First-principles data

[r2SCAN + spin-orbit coupling] BaCu2O4 (I41/a), electrons (remark: The undoped crystal's own electrons and holes change the coefficient by 10 μV/K or more up to 10¹⁸ per cm³ at 600 K and up to 10²⁰ at 900 K, and the second set's often at heavier doping and lower temperature too. Those values, of which some even have their sign reversed, hang on the gap, and on giving electrons and holes the same relaxation time. r2SCAN usually makes a gap too narrow. HSE06 gives these bands a gap of 2.22 eV; The electrons are so heavy that they may hop rather than move in bands, which the calculation assumes): Seebeck coefficient at 600 K and a carrier concentration of 1e+18 cm⁻³ = -647 uV/K, Seebeck coefficient at 600 K and a carrier concentration of 1e+19 cm⁻³ = -680 uV/K, Seebeck coefficient at 600 K and a carrier concentration of 1e+20 cm⁻³ = -485 uV/K, Seebeck coefficient at 600 K and a carrier concentration of 1e+21 cm⁻³ = -286 uV/K
[r2SCAN + spin-orbit coupling] orthorhombic Sr₄GaTaO₈ (Cmmm), holes in the valence band: Seebeck coefficient at 600 K and a carrier concentration of 1e+18 cm⁻³ = 738 uV/K, Seebeck coefficient at 600 K and a carrier concentration of 1e+19 cm⁻³ = 540 uV/K, Seebeck coefficient at 600 K and a carrier concentration of 1e+20 cm⁻³ = 343 uV/K, Seebeck coefficient at 600 K and a carrier concentration of 1e+21 cm⁻³ = 158 uV/K
[r2SCAN + spin-orbit coupling] hexagonal LiPrGe (P6̄2m), electron carriers (remark: The undoped crystal's own electrons and holes change the coefficient by 10 μV/K or more up to 10¹⁹ per cm³ at 300 K, up to 10²⁰ at 600 K and up to 10²⁰ at 900 K, and the second set's often at heavier doping and lower temperature too. Those values hang on the overlap, and on giving electrons and holes the same relaxation time. r2SCAN can close a real gap. In the DFT code and without spin-orbit coupling, HSE06 gives these bands no gap): Seebeck coefficient at 600 K and a carrier concentration of 1e+18 cm⁻³ = -40 uV/K, Seebeck coefficient at 600 K and a carrier concentration of 1e+19 cm⁻³ = -49 uV/K, Seebeck coefficient at 600 K and a carrier concentration of 1e+20 cm⁻³ = -80 uV/K, Seebeck coefficient at 600 K and a carrier concentration of 1e+21 cm⁻³ = -24 uV/K
[r2SCAN + spin-orbit coupling] WTe2 (P-6m2), electrons (remark: The undoped crystal's own electrons and holes change the coefficient by 10 μV/K or more up to 10¹⁹ per cm³ at 900 K, and the second set's often at heavier doping and lower temperature too. Those values hang on the gap, and on giving electrons and holes the same relaxation time. r2SCAN usually makes a gap too narrow. HSE06 gives these bands a gap of 0.97 eV): Seebeck coefficient at 600 K and a carrier concentration of 1e+18 cm⁻³ = -681 uV/K, Seebeck coefficient at 600 K and a carrier concentration of 1e+19 cm⁻³ = -488 uV/K, Seebeck coefficient at 600 K and a carrier concentration of 1e+20 cm⁻³ = -293 uV/K, Seebeck coefficient at 600 K and a carrier concentration of 1e+21 cm⁻³ = -114 uV/K
[HSE06 + spin-orbit coupling] BaPdS2 (Cmcm), electrons: Seebeck coefficient at 600 K and a carrier concentration of 1e+18 cm⁻³ = -525 uV/K, Seebeck coefficient at 600 K and a carrier concentration of 1e+19 cm⁻³ = -331 uV/K, Seebeck coefficient at 600 K and a carrier concentration of 1e+20 cm⁻³ = -173 uV/K, Seebeck coefficient at 600 K and a carrier concentration of 1e+21 cm⁻³ = -105 uV/K
[r2SCAN + spin-orbit coupling] orthorhombic CaSn₂O₃ (Pnma), electron carriers: Seebeck coefficient at 600 K and a carrier concentration of 1e+18 cm⁻³ = -518 uV/K, Seebeck coefficient at 600 K and a carrier concentration of 1e+19 cm⁻³ = -321 uV/K, Seebeck coefficient at 600 K and a carrier concentration of 1e+20 cm⁻³ = -139 uV/K, Seebeck coefficient at 600 K and a carrier concentration of 1e+21 cm⁻³ = -40 uV/K
[r2SCAN + spin-orbit coupling] marcasite-type RuP2 (Pnnm), holes (remark: The undoped crystal's own electrons and holes change the coefficient by 10 μV/K or more up to 10¹⁸ per cm³ at 600 K and up to 10¹⁹ at 900 K, and the second set's often at heavier doping and lower temperature too. Those values hang on the gap, and on giving electrons and holes the same relaxation time. r2SCAN usually makes a gap too narrow. HSE06 gives these bands a gap of 1.05 eV): Seebeck coefficient at 600 K and a carrier concentration of 1e+18 cm⁻³ = 582 uV/K, Seebeck coefficient at 600 K and a carrier concentration of 1e+19 cm⁻³ = 442 uV/K, Seebeck coefficient at 600 K and a carrier concentration of 1e+20 cm⁻³ = 257 uV/K, Seebeck coefficient at 600 K and a carrier concentration of 1e+21 cm⁻³ = 126 uV/K
[r2SCAN + spin-orbit coupling] BaTi2O5 (C2), electrons: Seebeck coefficient at 600 K and a carrier concentration of 1e+18 cm⁻³ = -621 uV/K, Seebeck coefficient at 600 K and a carrier concentration of 1e+19 cm⁻³ = -424 uV/K, Seebeck coefficient at 600 K and a carrier concentration of 1e+20 cm⁻³ = -231 uV/K, Seebeck coefficient at 600 K and a carrier concentration of 1e+21 cm⁻³ = -78 uV/K
[HSE06 + spin-orbit coupling] Ca5Al2P6 (Pbam), electrons: Seebeck coefficient at 600 K and a carrier concentration of 1e+18 cm⁻³ = -561 uV/K, Seebeck coefficient at 600 K and a carrier concentration of 1e+19 cm⁻³ = -365 uV/K, Seebeck coefficient at 600 K and a carrier concentration of 1e+20 cm⁻³ = -179 uV/K, Seebeck coefficient at 600 K and a carrier concentration of 1e+21 cm⁻³ = -33 uV/K
[r2SCAN + spin-orbit coupling] hexagonal ScZn₃P₃ (P6₃/mmc), holes in the valence band (remark: The undoped crystal's own electrons and holes change the coefficient by 10 μV/K or more up to 10¹⁹ per cm³ at 600 K and up to 10²⁰ at 900 K, and the second set's often at heavier doping and lower temperature too. Those values hang on the gap, and on giving electrons and holes the same relaxation time. r2SCAN usually makes a gap too narrow. HSE06 gives these bands a gap of 0.74 eV): Seebeck coefficient at 600 K and a carrier concentration of 1e+18 cm⁻³ = 62 uV/K, Seebeck coefficient at 600 K and a carrier concentration of 1e+19 cm⁻³ = 212 uV/K, Seebeck coefficient at 600 K and a carrier concentration of 1e+20 cm⁻³ = 145 uV/K, Seebeck coefficient at 600 K and a carrier concentration of 1e+21 cm⁻³ = 65 uV/K
[r2SCAN + spin-orbit coupling] monoclinic InAl₂As₃ (Cc), electron carriers: Seebeck coefficient at 600 K and a carrier concentration of 1e+18 cm⁻³ = -543 uV/K, Seebeck coefficient at 600 K and a carrier concentration of 1e+19 cm⁻³ = -351 uV/K, Seebeck coefficient at 600 K and a carrier concentration of 1e+20 cm⁻³ = -185 uV/K, Seebeck coefficient at 600 K and a carrier concentration of 1e+21 cm⁻³ = -82 uV/K
[r2SCAN + spin-orbit coupling] hexagonal DyCuSn (P6₃/mmc), electron carriers (remark: The undoped crystal's own electrons and holes change the coefficient by 10 μV/K or more up to 10²¹ per cm³ at 300 K, up to 10²¹ at 600 K and up to 10²¹ at 900 K, and the second set's often at heavier doping and lower temperature too. Those values hang on the overlap, and on giving electrons and holes the same relaxation time. r2SCAN can close a real gap. In the DFT code and without spin-orbit coupling, HSE06 gives these bands no gap): Seebeck coefficient at 600 K and a carrier concentration of 1e+18 cm⁻³ = -7 uV/K, Seebeck coefficient at 600 K and a carrier concentration of 1e+19 cm⁻³ = -7 uV/K, Seebeck coefficient at 600 K and a carrier concentration of 1e+20 cm⁻³ = -7 uV/K, Seebeck coefficient at 600 K and a carrier concentration of 1e+21 cm⁻³ = -8 uV/K
[HSE06 + spin-orbit coupling] monoclinic TiO(SO₄) (titanium(IV) oxysulfate) (C2/c), electron carriers: Seebeck coefficient at 600 K and a carrier concentration of 1e+18 cm⁻³ = -759 uV/K, Seebeck coefficient at 600 K and a carrier concentration of 1e+19 cm⁻³ = -561 uV/K, Seebeck coefficient at 600 K and a carrier concentration of 1e+20 cm⁻³ = -365 uV/K, Seebeck coefficient at 600 K and a carrier concentration of 1e+21 cm⁻³ = -182 uV/K
[r2SCAN + spin-orbit coupling] hexagonal YF₃ (yttrium trifluoride) (P6₃/m), holes in the valence band: Seebeck coefficient at 600 K and a carrier concentration of 1e+18 cm⁻³ = 811 uV/K, Seebeck coefficient at 600 K and a carrier concentration of 1e+19 cm⁻³ = 613 uV/K, Seebeck coefficient at 600 K and a carrier concentration of 1e+20 cm⁻³ = 415 uV/K, Seebeck coefficient at 600 K and a carrier concentration of 1e+21 cm⁻³ = 224 uV/K
[r2SCAN + spin-orbit coupling] Li2HfO3 (C2/c), electrons: Seebeck coefficient at 600 K and a carrier concentration of 1e+18 cm⁻³ = -597 uV/K, Seebeck coefficient at 600 K and a carrier concentration of 1e+19 cm⁻³ = -400 uV/K, Seebeck coefficient at 600 K and a carrier concentration of 1e+20 cm⁻³ = -220 uV/K, Seebeck coefficient at 600 K and a carrier concentration of 1e+21 cm⁻³ = -99 uV/K
[HSE06 + spin-orbit coupling] Na3BiO(OH)4·2H2O (P-1), electrons: Seebeck coefficient at 600 K and a carrier concentration of 1e+18 cm⁻³ = -684 uV/K, Seebeck coefficient at 600 K and a carrier concentration of 1e+19 cm⁻³ = -485 uV/K, Seebeck coefficient at 600 K and a carrier concentration of 1e+20 cm⁻³ = -287 uV/K, Seebeck coefficient at 600 K and a carrier concentration of 1e+21 cm⁻³ = -87 uV/K
[r2SCAN + spin-orbit coupling] rhombohedral Ca₃Ta₄O₁₂F₂ (R3̄m), electron carriers: Seebeck coefficient at 600 K and a carrier concentration of 1e+18 cm⁻³ = -686 uV/K, Seebeck coefficient at 600 K and a carrier concentration of 1e+19 cm⁻³ = -489 uV/K, Seebeck coefficient at 600 K and a carrier concentration of 1e+20 cm⁻³ = -297 uV/K, Seebeck coefficient at 600 K and a carrier concentration of 1e+21 cm⁻³ = -125 uV/K
[HSE06 + spin-orbit coupling] L21 Ru₂VGa, holes in the valence band: Seebeck coefficient at 600 K and a carrier concentration of 1e+18 cm⁻³ = -5 uV/K, Seebeck coefficient at 600 K and a carrier concentration of 1e+19 cm⁻³ = 12 uV/K, Seebeck coefficient at 600 K and a carrier concentration of 1e+20 cm⁻³ = 112 uV/K, Seebeck coefficient at 600 K and a carrier concentration of 1e+21 cm⁻³ = 49 uV/K
[r2SCAN + spin-orbit coupling] tetragonal Sr₅Sn₃ (I4/mcm), electron carriers (remark: The undoped crystal's own electrons and holes change the coefficient by 10 μV/K or more up to 10²⁰ per cm³ at 300 K, up to 10²⁰ at 600 K and up to 10²⁰ at 900 K, and the second set's often at heavier doping and lower temperature too. Those values hang on the overlap, and on giving electrons and holes the same relaxation time. r2SCAN can close a real gap. HSE06 gives these bands no gap): Seebeck coefficient at 600 K and a carrier concentration of 1e+18 cm⁻³ = -47 uV/K, Seebeck coefficient at 600 K and a carrier concentration of 1e+19 cm⁻³ = -48 uV/K, Seebeck coefficient at 600 K and a carrier concentration of 1e+20 cm⁻³ = -60 uV/K, Seebeck coefficient at 600 K and a carrier concentration of 1e+21 cm⁻³ = -54 uV/K
[r2SCAN + spin-orbit coupling] hexagonal KAs₄O₆I (P6/mmm), electron carriers: Seebeck coefficient at 600 K and a carrier concentration of 1e+18 cm⁻³ = -622 uV/K, Seebeck coefficient at 600 K and a carrier concentration of 1e+19 cm⁻³ = -425 uV/K, Seebeck coefficient at 600 K and a carrier concentration of 1e+20 cm⁻³ = -238 uV/K, Seebeck coefficient at 600 K and a carrier concentration of 1e+21 cm⁻³ = -89 uV/K
[HSE06 + spin-orbit coupling] triclinic Ag₉BS₆ (P1), electron carriers: Seebeck coefficient at 600 K and a carrier concentration of 1e+18 cm⁻³ = -373 uV/K, Seebeck coefficient at 600 K and a carrier concentration of 1e+19 cm⁻³ = -187 uV/K, Seebeck coefficient at 600 K and a carrier concentration of 1e+20 cm⁻³ = -59 uV/K
[HSE06 + spin-orbit coupling] Cd4Te2SeS (I-42m), holes: Seebeck coefficient at 600 K and a carrier concentration of 1e+18 cm⁻³ = 545 uV/K, Seebeck coefficient at 600 K and a carrier concentration of 1e+19 cm⁻³ = 353 uV/K, Seebeck coefficient at 600 K and a carrier concentration of 1e+20 cm⁻³ = 193 uV/K, Seebeck coefficient at 600 K and a carrier concentration of 1e+21 cm⁻³ = 84 uV/K
[HSE06 + spin-orbit coupling] trigonal SrCaMgF₆ (P3̄1c), holes in the valence band (remark: The holes are so heavy that they may hop rather than move in bands, which the calculation assumes): Seebeck coefficient at 600 K and a carrier concentration of 1e+18 cm⁻³ = 899 uV/K, Seebeck coefficient at 600 K and a carrier concentration of 1e+19 cm⁻³ = 700 uV/K, Seebeck coefficient at 600 K and a carrier concentration of 1e+20 cm⁻³ = 502 uV/K, Seebeck coefficient at 600 K and a carrier concentration of 1e+21 cm⁻³ = 303 uV/K
[HSE06 + spin-orbit coupling] Al2SiO5 (Pnnm), holes: Seebeck coefficient at 600 K and a carrier concentration of 1e+18 cm⁻³ = 776 uV/K, Seebeck coefficient at 600 K and a carrier concentration of 1e+19 cm⁻³ = 577 uV/K, Seebeck coefficient at 600 K and a carrier concentration of 1e+20 cm⁻³ = 380 uV/K, Seebeck coefficient at 600 K and a carrier concentration of 1e+21 cm⁻³ = 191 uV/K
[r2SCAN + spin-orbit coupling] tetragonal CdSiN₂ (I4̄2d), electron carriers: Seebeck coefficient at 600 K and a carrier concentration of 1e+18 cm⁻³ = -438 uV/K, Seebeck coefficient at 600 K and a carrier concentration of 1e+19 cm⁻³ = -246 uV/K, Seebeck coefficient at 600 K and a carrier concentration of 1e+20 cm⁻³ = -90 uV/K
[r2SCAN + spin-orbit coupling] CuHg2BSe4 (I-4), holes (remark: The undoped crystal's own electrons and holes change the coefficient by 10 μV/K or more up to 10¹⁹ per cm³ at 300 K, up to 10²⁰ at 600 K and up to 10²⁰ at 900 K, and the second set's often at heavier doping and lower temperature too. Those values, of which some even have their sign reversed, hang on the gap, and on giving electrons and holes the same relaxation time. r2SCAN usually makes a gap too narrow): Seebeck coefficient at 600 K and a carrier concentration of 1e+18 cm⁻³ = -70 uV/K, Seebeck coefficient at 600 K and a carrier concentration of 1e+19 cm⁻³ = 37 uV/K, Seebeck coefficient at 600 K and a carrier concentration of 1e+20 cm⁻³ = 249 uV/K, Seebeck coefficient at 600 K and a carrier concentration of 1e+21 cm⁻³ = 132 uV/K
[r2SCAN + spin-orbit coupling] hexagonal CaGaSn (P6₃/mmc), holes in the valence band (remark: The undoped crystal's own electrons and holes change the coefficient by 10 μV/K or more up to 10²⁰ per cm³ at 300 K, up to 10²⁰ at 600 K and up to 10²¹ at 900 K, and the second set's often at heavier doping and lower temperature too. Those values, of which some even have their sign reversed, hang on the overlap, and on giving electrons and holes the same relaxation time. r2SCAN can close a real gap. HSE06 gives these bands no gap): Seebeck coefficient at 600 K and a carrier concentration of 1e+18 cm⁻³ = -26 uV/K, Seebeck coefficient at 600 K and a carrier concentration of 1e+19 cm⁻³ = -26 uV/K, Seebeck coefficient at 600 K and a carrier concentration of 1e+20 cm⁻³ = -22 uV/K, Seebeck coefficient at 600 K and a carrier concentration of 1e+21 cm⁻³ = 19 uV/K
[r2SCAN + spin-orbit coupling] Sr₂MgGe₂O₇ melilite, holes in the valence band (remark: The holes are so heavy that they may hop rather than move in bands, which the calculation assumes): Seebeck coefficient at 600 K and a carrier concentration of 1e+18 cm⁻³ = 876 uV/K, Seebeck coefficient at 600 K and a carrier concentration of 1e+19 cm⁻³ = 678 uV/K, Seebeck coefficient at 600 K and a carrier concentration of 1e+20 cm⁻³ = 480 uV/K, Seebeck coefficient at 600 K and a carrier concentration of 1e+21 cm⁻³ = 280 uV/K
[HSE06 + spin-orbit coupling] rhombohedral Rb₂BaMo₂O₈ (R3̄m), holes in the valence band (remark: The holes are so heavy that they may hop rather than move in bands, which the calculation assumes): Seebeck coefficient at 600 K and a carrier concentration of 1e+18 cm⁻³ = 834 uV/K, Seebeck coefficient at 600 K and a carrier concentration of 1e+19 cm⁻³ = 635 uV/K, Seebeck coefficient at 600 K and a carrier concentration of 1e+20 cm⁻³ = 438 uV/K, Seebeck coefficient at 600 K and a carrier concentration of 1e+21 cm⁻³ = 244 uV/K
[r2SCAN + spin-orbit coupling] Ca4SnS5 (I4), electrons: Seebeck coefficient at 600 K and a carrier concentration of 1e+18 cm⁻³ = -617 uV/K, Seebeck coefficient at 600 K and a carrier concentration of 1e+19 cm⁻³ = -420 uV/K, Seebeck coefficient at 600 K and a carrier concentration of 1e+20 cm⁻³ = -233 uV/K, Seebeck coefficient at 600 K and a carrier concentration of 1e+21 cm⁻³ = -110 uV/K
[HSE06 + spin-orbit coupling] orthorhombic LiTaO₃ (lithium tantalate) (Cmcm), holes in the valence band: Seebeck coefficient at 600 K and a carrier concentration of 1e+18 cm⁻³ = 763 uV/K, Seebeck coefficient at 600 K and a carrier concentration of 1e+19 cm⁻³ = 565 uV/K, Seebeck coefficient at 600 K and a carrier concentration of 1e+20 cm⁻³ = 368 uV/K, Seebeck coefficient at 600 K and a carrier concentration of 1e+21 cm⁻³ = 187 uV/K
[r2SCAN+U + spin-orbit coupling] orthorhombic Li₂NiO₂, holes in the valence band: Seebeck coefficient at 600 K and a carrier concentration of 1e+18 cm⁻³ = 831 uV/K, Seebeck coefficient at 600 K and a carrier concentration of 1e+19 cm⁻³ = 632 uV/K, Seebeck coefficient at 600 K and a carrier concentration of 1e+20 cm⁻³ = 435 uV/K, Seebeck coefficient at 600 K and a carrier concentration of 1e+21 cm⁻³ = 245 uV/K